Calculated properties

Compound  Symmetry  Functional  Remark  Energy of mixing from Be3La2P4 and Be3La2As4 in the P-6m2 structure [meV/atom]
Be3La2AsP3  #187  AM05  doubtful: it includes the strain energy of another functional's geometry  -1.053